Q: What does DFT-PBE give for the (010) surface of BaTh2Pt3 [Cmcm]?
A: The WF is 2.12 eV.

Q: What does DFT-r2SCAN give for AgCdInS₃ [P1, triclinic]?
A: The V/N is 24.9 Å³/atom.

Q: What does DFT-PBE give for LaTiNb₈ [P4/nmm, tetragonal]?
A: The magnetic moment is 0.00 μ_B/atom.

Q: What does B3LYP-D3(BJ) saddle energies with OrbMol vibrations in transition-state theory and a hole-coating simulation give for SiH2Me(OMe), 200 °C?
A: The log10 of the precursor exposure needed to coat the hole, in Pa·s is 10.8 and the base-10 logarithm of the coverage fraction on the slower surface is -3.61.

Q: What does r²SCAN+U give for cubic perovskite SrCrO3 [Pm-3m]?
A: The formation energy per atom is -2.62 eV per atom.

Task: estimate the r²SCAN+U result for a neutral oxygen-site vacancy in Sr₂MnTeO₆ [P2₁/c, monoclinic].
Answer: change in net spin moment caused by a single vacancy 0.00 μ_B

Q: What does RPBE give for L12 CoPt₃ (111)?
A: The RPBE-calculated hydrogen adsorption energy ΔE_H* is -0.28 eV, the RPBE-calculated sulfur adsorption energy ΔE_S* is -1.26 eV and the hydrogen adsorption energy minus sulfur adsorption energy calculated with the RPBE functional is 0.98 eV.

Q: What does DFT-r2SCAN give for ZrTiSb2 [P21]?
A: The V/N is 21.3 Å³/atom.

Q: What does DFT-r2SCAN give for LaPdIn [P-62m, hexagonal]?
A: The V/N is 24.2 Å³/atom.

Q: What does VASP (PBE, initial state) give for H3CO–Si(O)–NH–Si–NH2 dimers at +1% strain?
A: The N 1s XPS peak shift is -0.44 eV and the shift in 2p binding energy of the Si atom on the left is 0.73 eV.

Q: What does DFT (LDA) give for ZrTi₄Te₄ [I4/m, tetragonal]?
A: The V/N is 20.7 Å³/atom.

Task: estimate the PET-MAD, by classical dynamics result for Cs₂NaCaF₅ [Imma, orthorhombic] (element: F, temperature: 800, vacancies: 0) (remark: an upper limit).
Answer: log10 of the F tracer diffusivity D* (or its upper limit) from 800 K MD simulations of the pristine crystal with a universal ML force field -7.15 cm²/s and base-10 logarithm of the fluorine ionic conductivity (or its upper limit) in the pristine crystal at 800 K from molecular dynamics with a universal interatomic potential -2.38 S/cm

Task: estimate the DFT-r2SCAN result for Li₄ZnBeO₄ [I222, orthorhombic].
Answer: V/N 8.8 Å³/atom

Q: What does HSE06+D3 give for NbSe2Cl2 [C2/m]?
A: The magnetic moment is 0.00 μ_B/atom.

Q: What does DFT-PBEsol give for Mg3(BO3)2 [Pnnm]?
A: The magnetic moment is 0.00 μ_B/atom.

Q: What does DFT-r2SCAN give for PbAl₂O₄ [Ama2, orthorhombic]?
A: The effective hole mass m_h* along the direction of largest mass is 12.81 m0, the energy separation to the next band at the valence band maximum is 0.30 eV, the smallest vertical gap to the next band up among states near the conduction band edge is 0.69 eV, the minimum energy spacing between the highest and second-highest valence bands near the band edge is 0.18 eV, the splitting between the spin-up and spin-down conduction band minima is 0.00 eV and the energy separation between the VBM and the opposite-spin valence band edge is 0.00 eV.

Q: What does r²SCAN+rVV10 give for the (001) surface of Ac2RuAl [Pmmn]?
A: The surface energy is 0.65 J/m^2.

Q: What does VASP (PBEsol) give for +0.42%-strained Si with B concentration 7×10¹³ cm⁻³?
A: The E_b is 34.8 meV, the √⟨r²⟩ is 3.02 nm and the freeze-out temperature is 50.2 K.

Q: What does r²SCAN+rVV10 give for CuAu-ordered CuAlS₂ (001) (against: water)?
A: The ionization energy (IE) calculated with a semilocal XC functional is 4.84 eV and the semilocal EA is 2.79 eV.

Q: What does DFT-r2SCAN give for CoNiGe₂ [Pmn2₁, orthorhombic]?
A: The V/N is 13.1 Å³/atom.

Q: What does DFT-r2SCAN give for ErNi₂B₂ [C2/c, monoclinic]?
A: The ρ is 8.65 g/cm3, the signed distance to the hull of all other phases (positive above) is -18 meV atom⁻¹ and the DOS at E_F is 0.46 per eV per atom.

Q: What does DFT-r2SCAN give for Hg₃Te₂ (01-11) [P-3m1, trigonal] (remark: perhaps lowered by a distortion)?
A: The surface energy is 0.07 J/m^2.

Q: What does r²SCAN+D4 give for CdCl₂ [C2/m, monoclinic]?
A: The electron effective mass is 0.42 m0.

Q: What does DFT-r2SCAN give for CoTaTe₂ [P3m1, trigonal]?
A: The ρ is 8.34 g/cm3, the signed distance to the hull of all other phases (positive above) is -81 meV atom⁻¹ and the atomization energy per atom is 4.71 eV per atom.

Task: estimate the r²SCAN+rVV10 result for chalcopyrite InGaP₂ [I-42d, tetragonal].
Answer: V/N 22.6 Å³/atom

Task: estimate the DFT-PBE result for the H₃CO–Si–Si–Cl dimer under +2% strain.
Answer: energy cost of strain and steric crowding 0.11 eV per dimer and IE 4.53 eV

Q: What does DFT-r2SCAN give for YRhSi₃ (112) [I4mm, tetragonal]?
A: The surface energy is 1.30 J/m^2.

Task: estimate the rev-vdW-DF2 result for CaPb₂O₂Br₂ (001) [C2/m, monoclinic].
Answer: ionization energy 6.16 eV

Q: What does VASP (rev-vdW-DF2) give for zeolitic SiO₂ (IZA code LAU) under 2 bar at 225 K (10% Kr in Ar)?
A: The selectivity α is 16.8.

Task: estimate the DFT-PBEsol result for AlGaAsSb with its cation plane in contact with −1% strained germanium.
Answer: abs(ε_barrier) 4.80 %

Q: What does VASP (RPBE) give for Pt₃Sn-covered Ir(111) subjected to +1.5% strain at T = 180 °C?
A: The minimum exchange energy with the second layer is 0.71 eV, the frequency of the M–CO stretching mode for atop-bound CO is 474 cm⁻¹, the T_desorption is 253 K and the CO surface coverage is 0.004 ML.

Q: What does VASP (PBEsol with hybrid band edges) give for CuGaSe₂ containing 10^17 Mg atoms/cm³, grown at 950 °C, anion richness 1 (0 = anion-poor, 1 = anion-rich) and copper share 0.6?
A: The log10 of the hole concentration in cm⁻³ is 18.41 and the thermodynamic supersaturation is -1.19 eV.